DFT results

| crystal | symmetry | case | measured | method | calculated widest gap near the Fermi level [eV] | calculated gap between filled and empty levels [eV] |
|---|---|---|---|---|---|---|
| 3R-MoS₂ | - | - | - | LDA | 0.840 | 0.840 |
| SnS₂ | I4₁/amd | Ta incorporated on the Sn sublattice, 1 in 8 | undoped SnS2 (hexagonal, P-3m1): band gap = 2.3 eV | WC | 0.454 | 0.000 |